{"compound": "Hg₂Zn₄SeTe₅", "space_group": "P3m1", "method": "Stillinger-Weber (force field)", "bulk modulus [GPa]": 50}
{"compound": "Cr₄NiGaC₂", "space_group": "P6̄m2", "method": "SevenNet-0 (machine-learned potential)", "elastic constant C44 [GPa]": 56.77, "Poisson's ratio (Hill average)": 0.367, "longitudinal speed of sound in a polycrystal [km/s]": 5.682, "transverse speed of sound in a polycrystal [km/s]": 2.603, "elastic Debye temperature [K]": 396.3}
{"compound": "Ca₂Cd₃Cu₂", "space_group": "C2/m", "system": "-1.6% biaxial strain in the (001) plane", "method": "r2SCAN meta-GGA", "volume [Å³ per atom]": 21.4}
{"compound": "tetragonal SrCuO₂", "method": "r2SCAN meta-GGA", "volume [Å³ per atom]": 13.2}
{"compound": "Cd₄MgHgSe₄Te₂", "space_group": "Pmm2", "method": "HSE06 hybrid DFT", "volume [Å³ per atom]": 30.7}
{"compound": "Y₂SnTe₄", "space_group": "Cm", "method": "GGA-PBEsol", "volume [Å³ per atom]": 33.4}
{"compound": "IrCo₅Ni₄", "space_group": "P3m1", "system": "at 2.5 GPa", "method": "MACE-MPA-0 (machine-learned potential)", "volume [Å³ per atom]": 11.4}
{"compound": "SrCa₃Ir₂Ag₂N₂", "space_group": "Pmna", "method": "r2SCAN meta-GGA", "volume [Å³ per atom]": 20.0}